Computed values

* Zr2InS4 (P2/m), neutral In interstitial, 28-atom cell, from the pure elements: PET-OMAD-S (machine-learned potential) formation enthalpy 0.2 eV
* Cs₂TeCl₄Br₂ (I4/mmm), neutral Br vacancy, 36-atom cell, from the pure elements: MACE-MPA-0+D3(BJ) (machine-learned potential) formation enthalpy 1.8 eV
* Ga₃InP₃As (Cm), neutral P vacancy (site 1 of 4), 32-atom cell, from the pure elements: DFT-PBEsol formation enthalpy 3.5 eV
* InLa₃O₃ (C2/m), neutral O vacancy (site 2 of 3), 28-atom cell, from the pure elements: optPBE-vdW (remark: doubtful: it includes the strain energy of another functional's geometry) formation enthalpy 6.3 eV
* Ga₉Hf₂Sc (P4/mmm), neutral Sc vacancy, 48-atom cell, from the pure elements: r2SCAN+D3(BJ)-ATM formation enthalpy 2.3 eV
* ZnSnMg₂O₄ (Pm), neutral O vacancy (next to 1 Mg, 2 Sn and 1 Zn), 32-atom cell, from the pure elements: DFT-PBEsol formation enthalpy 3.8 eV
* GaSc₄YN₆ (P2/m), neutral N vacancy (site 1 of 4), 24-atom cell, from the pure elements: DFT-r2SCAN formation enthalpy 3.1 eV
* PtZr₆Ge₂ (P31m), neutral Pt-on-Ge antisite, 27-atom cell, from the pure elements: PET-OMat-S (machine-learned potential) formation enthalpy 0.4 eV